DFT results

At the ωB97X-D3(BJ) level, gaseous SiH2(PH3)⁻ (doublet, in loosely held pieces, anion of: dihydrido(phosphine)silicon) shows a Si-H distance (min.) of 1.546 Å and a r(Si-P) of 4.000 Å.